Calculated properties

| Crystal | Space group | Theory | Voigt–Reuss–Hill shear modulus [GPa] | VRH Young's modulus [GPa] | Enthalpy of mixing ΔH_mix from the F-43m end members ScAuSn and ScAuGe [meV per atom] | Voigt-Reuss-Hill Poisson ratio ν_VRH | Longitudinal acoustic velocity (polycrystalline average) [km s⁻¹] | v_t (polycrystal) [km s⁻¹] |
|---|---|---|---|---|---|---|---|---|
| Sc2Au2SnGe | P-4m2 | PET-OMat-S (machine-learned potential) | 37.55 | 98.37 | 11.61 | 0.310 | 3.997 | 2.098 |